DFT results

VTlH (vanadium thallium hydride) (P-1) / r2SCAN meta-GGA / net magnetization 0.00 Bohr magnetons per atom
PtIrBr7 (C2221) / r²SCAN+rVV10 / calculated smallest direct band-gap energy E<sub>g</sub>,dir 0.99 eV
Ni<sub>10</sub>Re<sub>2</sub>O<sub>17</sub> (nickel rhenium oxide) (P-3) / r²SCAN+U / calculated smallest direct band-gap energy E<sub>g</sub>,dir 1.15 eV
NbNF<sub>2</sub> (P2<sub>1</sub>/c) / r²SCAN+rVV10 / heat of formation -2.46 eV per atom